Computed values

tetragonal Zr₄RhPd (P4/mcc, tetragonal)
functional: DFT-r2SCAN
zirconium 4d occupation number per atom: 3.0
zirconium 4d band centre (filled states only, Fermi level at zero): -1.59 eV
rhodium 4d occupation number per atom: 8.3
rhodium 4d band centre (filled states only, Fermi level at zero): -3.17 eV
palladium 4d occupation number per atom: 9.2
palladium 4d band centre (filled states only, Fermi level at zero): -3.95 eV

Bi2ScCrO6 (P21/c)
functional: r2SCAN+U
hull distance: 34 meV per atom
D_calc: 8.22 g/cc
heat of formation with spin-orbit effects included: -2.137 eV per atom